Calculated properties

- shorted capacitor of polar (Pca21) Hf0.5Zr0.5O2 (001) on Ti-ended TiN(111) and under Ta(110), 8 cation planes thick, ordered alloy, rock-salt TiN and bcc Ta strained to fit the film, abrupt single-domain model, polarization counted from cubic fluorite, polarized away from the top interface: PBEsol on r²SCAN+rVV10 geometries (remark: the same calculation in HSE06 missed its lab check; the film became distorted at an interface) electron Schottky barrier height with polarization pointing away from the interface 0.86 eV, electron barrier height for polarization directed toward the interface 0.32 eV, φBp at the interface where P points from the electrode into the film 3.15 eV, EF − EV at the interface that the polarisation points towards 3.69 eV
- ferroelectric orthorhombic (Pca2_1) Hf0.5Zr0.5O2(111) sandwiched between short-circuited Pt(111) electrodes, 6 cation planes thick, ordered alloy, fcc Pt strained to fit the film, abrupt single-domain model, polarization counted from cubic fluorite, with 1/2 N added for each outermost cation at its top interface, polarized away from the top interface: HSE06 band edges on the r²SCAN+rVV10 line-up (remark: this method missed its lab check; an electrode reconstructed) electron Schottky barrier height with polarization pointing away from the interface 3.26 eV, electron barrier height for polarization directed toward the interface 2.83 eV, φBp at the interface where P points from the electrode into the film 2.45 eV, EF − EV at the interface that the polarisation points towards 2.88 eV
- shorted Rh(110)/t-ZrO2(100) (P42/nmc)/Rh(110) capacitor, single-domain abrupt model, 8 cation planes, clamped to the polar phase's lattice, pseudocubic indices, fourfold axis in-plane along the polar phase's long axis, fcc Rh strained to the film: PBEsol with a finer k-mesh on r²SCAN+rVV10 geometries (remark: the same calculation in HSE06 missed its lab check) average electron Schottky barrier of the top and bottom interfaces 1.50 eV, hole injection barrier averaged over the top and bottom electrodes 2.53 eV
- shorted MIM capacitor with a wurtzite Al0.67Sc0.33N(0001) dielectric and Pt(111) electrodes, 8 cation planes thick, ordered alloy with zigzag chains of the rarer cation, fcc Pt strained to fit the film, single domain, with In in place of all the outermost cations at its top interface, polarized away from the top interface: PBEsol on r²SCAN+rVV10 geometries (remark: the same calculation in HSE06 missed its lab check; an interface reacted) electron Schottky barrier height with polarization pointing away from the interface 2.09 eV, electron barrier height for polarization directed toward the interface 1.71 eV, φBp at the interface where P points from the electrode into the film 0.59 eV, EF − EV at the interface that the polarisation points towards 0.97 eV
- shorted capacitor of wurtzite AlN (0001) on Pt(111) and under Ti-ended TiN(111), 8 cation planes thick, fcc Pt and rock-salt TiN strained to fit the film, abrupt single-domain model, polarized away from the top interface: r²SCAN+rVV10 (remark: the same calculation in HSE06 missed its lab check) electron Schottky barrier height with polarization pointing away from the interface 2.14 eV, electron barrier height for polarization directed toward the interface 3.50 eV, φBp at the interface where P points from the electrode into the film 2.82 eV, EF − EV at the interface that the polarisation points towards 1.46 eV
- (001)-oriented polar orthorhombic Hf0.5Zr0.5O2 (space group Pca2_1) between short-circuited (110)-oriented molybdenum electrodes, 8 cation planes thick, ordered alloy, bcc Mo strained to the oxide's in-plane lattice, abrupt single-domain model, P relative to fluorite (cubic), top Mo electrode with its interface plane replaced by Ru, P away from the top interface: PBEsol with a finer k-mesh on r²SCAN+rVV10 geometries (remark: the same calculation in HSE06 missed its lab check) electron Schottky barrier height with polarization pointing away from the interface 1.60 eV, electron barrier height for polarization directed toward the interface 1.28 eV, φBp at the interface where P points from the electrode into the film 2.43 eV, EF − EV at the interface that the polarisation points towards 2.75 eV
- ferroelectric orthorhombic (Pca2_1) Hf0.5Zr0.5O2(111) sandwiched between short-circuited Rh(111) electrodes, 6 cation planes thick, ordered alloy, fcc Rh strained to fit the film, abrupt single-domain model, polarization counted from cubic fluorite, with 1/2 O added and 1/2 H added for each outermost cation at its top interface, polarized away from the top interface: HSE06 band edges on the r²SCAN+rVV10 line-up (remark: this method missed its lab check) electron Schottky barrier height with polarization pointing away from the interface 2.70 eV, electron barrier height for polarization directed toward the interface 2.64 eV, φBp at the interface where P points from the electrode into the film 3.06 eV, EF − EV at the interface that the polarisation points towards 3.13 eV
- shorted metal-ferroelectric-metal structure of Pca2_1 HfO2(001) with Ti-terminated TiN(111) as top and bottom electrodes, 8 cation planes thick, rock-salt TiN strained to fit the film, abrupt single-domain model, polarization counted from cubic fluorite, with 1/2 O added and 1/2 H added for each outermost cation at its top interface, polarized toward the top interface: RPBE on r²SCAN+rVV10 geometries (remark: the same calculation in HSE06 missed its lab check) electron Schottky barrier height with polarization pointing away from the interface 1.02 eV, electron barrier height for polarization directed toward the interface 1.09 eV, φBp at the interface where P points from the electrode into the film 3.55 eV, EF − EV at the interface that the polarisation points towards 3.48 eV